According to r2SCAN, Zn2AgCu3 (C2/m, No. 12) has a Cu 3d electron count per atom (filled states) of 9.8, an occupied Cu 3d band center relative to the Fermi level of -3.11 eV, an Ag 4d electron count per atom (filled states) of 9.8, an occupied Ag 4d band center relative to the Fermi level of -5.53 eV, a Zn 3d electron count per atom (filled states) of 10 and an occupied Zn 3d band center relative to the Fermi level of -7.76 eV.

At the r2SCAN level, Zn6PdSr2 (P-3m1, No. 164) shows a calculated band gap of 0.00 eV.

At the r2SCAN level, Al5PtNiSr (Imm2, No. 44) shows an absorption cross section per unit volume of a small sphere in water from 400 to 700 nm of 17 μm²/μm³ and an absorption cross section per unit volume of a small sphere in water from 700 to 1350 nm of 5.3 μm²/μm³.

At the r²SCAN + SOC level, CsSc2Cl7 (P21/m) shows a valence-band spin splitting of 0.00 meV, an α (VB spin splitting) of 0.00 eV Å, a conduction band spin-splitting energy of 0.00 meV and a CB spin-splitting coefficient α of 0.00 eV Å.

According to r²SCAN+rVV10 shifted to the HSE06 gap, C12H11NO4 (P-1, No. 2) has a static index of refraction (electronic only) of 1.74, an optical permittivity ε_opt of 3.02, a refractive index at a wavelength of 589 nm of 1.78, a Δn(λ → ∞) of 0.312, a Δn at 589 nm of 0.359 and a νd of 24.

According to r²SCAN+rVV10, Rb2Li2PaTe4 (C2/m) has a Pa spin moment magnitude (with SOC) of 0.97 μ_B.

According to r2SCAN, Zr3Sc (Imm2, No. 44) has a calculated band gap of 0.00 eV.

According to r2SCAN, Al5ZnPd6 (Immm, No. 71) has a reflectance at 450 nm of 16 %, a reflectance at 550 nm of 62 %, a reflectance at 633 nm of 89 % and a reflectance at 650 nm of 91 %.

According to r2SCAN, SnPd4Mn3 (I4/mmm, No. 139) has a Mn–Pd nearest-neighbor distance of 2.72 Å and a Pd–Sn nearest-neighbor distance of 2.79 Å.

At the r2SCAN level, AuCu2Ca8 (Cm, No. 8) shows a principal component of the electric field gradient at the copper site of -3.13 ×10²¹ V/m², a copper electric field gradient (EFG) asymmetry parameter of 0.62, a Cu quadrupolar coupling constant CQ (absolute value) of 16.6 MHz and a highest-frequency Cu NQR line of 8.84 MHz.

At the r²SCAN+U shifted to the HSE06 gap level, Ta2Mn3O8 (I4_1/a, No. 88) shows a static index of refraction (electronic only) of 2.11, an optical permittivity ε_opt of 4.44, a refractive index at a wavelength of 589 nm of 2.17, a Δn(λ → ∞) of 0.014, a Δn at 589 nm of 0.014 and a νd of 24.

According to r2SCAN, Sn2AgSc (P4/mmm, No. 123) has a Fermi-level DOS projected onto Sc 3d orbitals (per eV per Sc atom) of 0.71, a Fermi-level DOS projected onto Ag 4d orbitals (per eV per Ag atom) of 0.057, a Fermi-level DOS projected onto Sn 5s orbitals (per eV per Sn atom) of 0.061 and a Fermi-level DOS projected onto Sn 5p orbitals (per eV per Sn atom) of 0.34.

According to r2SCAN, Au4La3Si2 (C2/m, No. 12) has a cell volume per atom of 23.7 Å³/atom.

According to r2SCAN, SnAu2Mg7 (I4/mmm, No. 139) has a ħω_p of 5.56 eV, a vF,rms of 9.43 ×10⁵ m/s, a ρλ of 15.4 ×10⁻¹⁶ Ω m², a min. plasma freq. of 5.13 eV, a max. plasma freq. of 5.77 eV and a ρλ product along the best axis of 14.2 ×10⁻¹⁶ Ω m².

According to HSE06, Co2SrF6 (P-31m, No. 162) has a calculated band gap of 5.08 eV.

At the r²SCAN+rVV10 level, GaPTeS3 (P1, No. 1) shows a Te 5p electron count per atom (filled states) of 4.1, a VBM-referenced center of mass of the occupied Te 5p partial DOS of -1.94 eV, a S 3p electron count per atom (filled states) of 4.5 and a VBM-referenced center of mass of the occupied S 3p partial DOS of -3.13 eV.

According to r²SCAN+rVV10, YbRbS2 (R-3m, No. 166) has a real part of the dielectric function at 633 nm of 3.9 and an imaginary permittivity ε″ at 633 nm of 1.0.

According to r2SCAN, AuAgCu (C2/m, No. 12) has a formation energy of -0.03 eV atom⁻¹.

At the r2SCAN level, AlAg2F5 (Immm, No. 71) shows a C11 of 181 GPa, a C12 of 87.8 GPa, a C13 of 37.6 GPa, a C22 of 122 GPa, a C23 of 38.0 GPa and a C33 of 93.8 GPa.

According to r2SCAN, In2YIO8 (Cmmm, No. 65) has an a-axis hole effective mass of 0.30 mₑ and an effective mass of holes in the c direction of 14 mₑ.

At the r2SCAN level, SrLa2IrO6 (P21/c) shows an O 2p electron count per atom (filled states) of 4.9 and a VBM-referenced center of mass of the occupied O 2p partial DOS of -3.61 eV.

According to r2SCAN, Pt2EuLaGe4 (Amm2, No. 38) has a calculated energy gap including spin-orbit interaction of 0.00 eV.

At the r²SCAN+U level, Li3Co4O8 (R-3m) shows an energy above hull (E_hull) of 18 meV atom⁻¹ and a crystallographic density Dx of 4.98 g/cm³.

At the r2SCAN level, Pt9Mg2Y (R-3m, No. 166) shows a reflectance at 450 nm of 59 %, a reflectance at 550 nm of 65 %, a reflectance at 633 nm of 66 % and a reflectance at 650 nm of 66 %.